Computed values

We ran r²SCAN on the (100) face of Pd<sub>3</sub>AuIn in Cmcm (6.9-Å-thick slab) and found that its work function is 4.9 eV.
We ran HSE06 on the (10-10) face of Hf<sub>3</sub>Zr<sub>3</sub>AuSb<sub>2</sub> in P-62m (6.7-Å-thick slab) and found that its work function is 4.0 eV.
When the (001) face of YScPd in Pnma (4.2-Å-thick slab) is calculated with MS1, the work function is 2.5 eV.
We ran r²SCAN on the (110) face of Ag<sub>4</sub>Al in I4/m (9.0-Å-thick slab) (remark: doubtful) and found that its work function is 4.0 eV.
We ran PBEsol on the (110) surface of Ba2IrO6 in Fm-3m (5.7 Å film) and found that its work function is 5.2 eV.
We ran HSE06 on the (010) face of Zr<sub>5</sub>TiZn<sub>6</sub> in Cmmm (13.8-Å-thick slab) and found that its work function is 4.0 eV.
We ran PBEsol on the (10-10) face of PtAl<sub>4</sub>Si in R-3m (6.1-Å-thick slab) and found that its work function is 4.4 eV.
When the (100) face of HfWS<sub>4</sub> in P2<sub>1</sub> (5.6-Å-thick slab) is calculated with r²SCAN (remark: doubtful), the work function is 5.5 eV.
When the (10-10) face of Y<sub>3</sub>Cu<sub>2</sub>In<sub>3</sub> in P-62m (12.9-Å-thick slab) is calculated with HSE03, the work function is 3.4 eV.
We ran optPBE-vdW on the (100) surface of Ni6GeTe2 in I4mm (3.7 Å film) and found that its work function is 4.7 eV.
When the (100) face of CaSc<sub>2</sub>Pd<sub>2</sub> in P4/mbm (3.9-Å-thick slab) is calculated with HISS, the work function is 3.3 eV.
We ran HSE06 on the (100) face of Hf<sub>2</sub>Nb<sub>2</sub>CN<sub>2</sub> in Imm2 (6.6-Å-thick slab) and found that its work function is 2.8 eV.
We ran r²SCAN on the (110) face of Nb<sub>2</sub>Ru<sub>3</sub>In in P4/mmm (4.5-Å-thick slab) and found that its work function is 4.5 eV.
When the (11-20) face of RuCo<sub>2</sub>Ag in P3m1 (3.9-Å-thick slab) is calculated with PBEsol, the work function is 4.4 eV.
When the (11-20) surface of Ti2Ru3Sb2 in R3m (10.9 Å film) is calculated with PBEsol, the work function is 4.1 eV.
When the (311) face of gamma′-Ni<sub>3</sub>Al in Pm-3m (6.4-Å-thick slab) is calculated with HSEsol (remark: doubtful), the work function is 4.4 eV.